First-principles data

The Rh-N pair (Rh on Cu's site and interstitial N) in Cu (space group Fm-3m) (108-site supercell, 3.09 Å apart, sharing 3 host neighbours, N beside 6 Cu) was studied in DFT (r2SCAN), where its change in relaxation volume upon pair formation equals -0.3 Å3, its maximum displacement d_max of the host atoms equals 0.15 Å, its Bader charge on Rh equals -0.41 e, its shortest Rh-Cu interatomic distance equals 2.54 Å, its distance of the rhodium atom from its nominal lattice position equals 0.03 Å and its Bader charge on N equals -1.19 e.
The W_Ru + H_i defect complex in ruthenium (space group No. 194) (3.57 Å pair in a 96-site cell, 2 host atoms common to both first shells, H–Ru coordination number 6) was studied in DFT (r2SCAN), where its change in relaxation volume upon pair formation equals -0.1 Å3, its maximum displacement d_max of the host atoms equals 0.04 Å, its Bader charge on W equals 0.88 e, its shortest W-Ru interatomic distance equals 2.65 Å, its distance of the tungsten atom from its nominal lattice position equals 0.01 Å and its Bader charge on H equals -0.20 e.
The H-N pair (interstitial H and interstitial N) in Rh (space group Fm-3m) (108-site supercell, 4.66 Å apart, sharing no host neighbours, H beside 6 Rh, N beside 6 Rh) was studied in DFT (r2SCAN), where its change in relaxation volume upon pair formation equals 0.0 Å3, its maximum displacement d_max of the host atoms equals 0.11 Å, its Bader charge on H equals -0.08 e, its shortest H-Rh interatomic distance equals 1.92 Å, its Bader charge on N equals -0.88 e and its shortest N-Rh interatomic distance equals 2.00 Å.
The interstitial-substitutional C-S pair (S on the Mo site) in molybdenum (space group No. 229) (108-site supercell, pair distance 2.79 Å, no shared host neighbors, C coordinated to 5 Mo) was studied in DFT (r2SCAN), where its change in relaxation volume upon pair formation equals 2.2 Å3, its maximum displacement d_max of the host atoms equals 0.36 Å, its Bader charge on C equals -1.36 e, its shortest C-Mo interatomic distance equals 1.94 Å, its Bader charge on S equals -0.98 e and its shortest S-Mo interatomic distance equals 2.40 Å.
The pair of off-center substitutional O atoms on Ni sites in nickel monosilicide (space group No. 62) (MnP structure type, 96-site cell, separated by 2.31 Å (2.65 Å between the unrelaxed lattice sites), 1 common host neighbour(s), both O with 3 Si neighbours) was studied in DFT (r2SCAN), where its change in relaxation volume upon pair formation equals -1.9 Å3, its maximum displacement d_max of the host atoms equals 0.40 Å, its O QTAIM charge (lower of 2 unique values) equals -1.73 e, its q_Bader(O), higher of 2 distinct values equals -1.72 e, its nearest-neighbor O–Si distance (smaller of 2 distinct values) equals 1.75 Å and its shortest O-Si interatomic distance, higher of 2 distinct values equals 1.77 Å.